Simulation summary

DFT-LDA gives MgLaYO4 (space group I4mm) an E_form of -3.55 eV atom⁻¹.
DFT (PBEsol) predicts that FeCuSi4 (space group R-3m) (remark: doubtful: it includes the strain energy of another functional's geometry) has an E_form of -0.22 eV atom⁻¹.
DFT (PBEsol) gives TaNb2P3 (space group Cm) (Cm order with 25% unlike pairs) an E_form of -1.09 eV atom⁻¹.
r2SCAN meta-GGA gives ZnSnO3 (space group R32) an E_form of -1.72 eV atom⁻¹.
DFT-LDA gives LaFeTe3 (space group Pm-3m) (remark: doubtful) an E_form of -0.46 eV atom⁻¹.
PET-OMat-S (machine-learned potential) predicts that W2PtAl5 (space group P4/mmm) has an E_form of -0.17 eV atom⁻¹.
MACE-MPA-0+D3(BJ) (machine-learned potential) gives Hf4S7Se (space group P3m1) an E_form of -1.66 eV atom⁻¹.
DFT-LDA gives KTlI2 (space group P-3m1) an E_form of -1.25 eV atom⁻¹.
PET-OMat-S (machine-learned potential) gives Cu3In4Sn (space group P4mm) (remark: doubtful: it includes the strain energy of another functional's geometry) an E_form of 0.11 eV atom⁻¹.
AM05 gives Ir4In5Ga3 (space group P-43m) (remark: doubtful: it includes the strain energy of another functional's geometry) an E_form of -0.16 eV atom⁻¹.
DFT (PBE) gives CoPtFe (space group I4mm) an E_form of -0.08 eV atom⁻¹.
DFT (PBEsol) predicts that InAl2Sb2As (space group P3m1) has an E_form of -0.15 eV atom⁻¹.
PBE+U predicts that V2SnO6 (space group R3m) has an E_form of -2.17 eV atom⁻¹.
DFT (PBEsol) gives ZrNbMo2Si4 (space group Pmmm) an E_form of -0.30 eV atom⁻¹.
optB88-vdW gives NbZr2CN2 (space group P3m1) an E_form of -1.50 eV atom⁻¹.
PET-OMat-S (machine-learned potential) predicts that In2GaAlSb4 (space group R3m) has an E_form of -0.11 eV atom⁻¹.
PET-OMAD-S (machine-learned potential) predicts that Sb2Se2Te (space group R-3m) (remark: doubtful: it includes the strain energy of another functional's geometry) has an E_form of -0.18 eV atom⁻¹.
rev-vdW-DF2 predicts that Sn2MgO3 (space group Cmme) has an E_form of -1.76 eV atom⁻¹.
SCAN gives MoGeSi (space group Pmc21) (remark: doubtful: it includes the strain energy of another functional's geometry) an E_form of -0.31 eV atom⁻¹.
DFT (PBE) gives CdHgS2 (space group P-4m2) an E_form of -0.38 eV atom⁻¹.
DFT (PBEsol) gives Zn4SO7 (space group F-43m) (remark: doubtful: it includes the strain energy of another functional's geometry) an E_form of -0.95 eV atom⁻¹.
PET-OMat-S (machine-learned potential) predicts that HfRuNiSi2 (space group I-4m2) has an E_form of -0.72 eV atom⁻¹.
revPBE+D3(BJ) gives Bi2STe2 (space group R3m) an E_form of -0.32 eV atom⁻¹.
PET-OMat-S (machine-learned potential) gives B2NP (space group P3m1) an E_form of -0.28 eV atom⁻¹.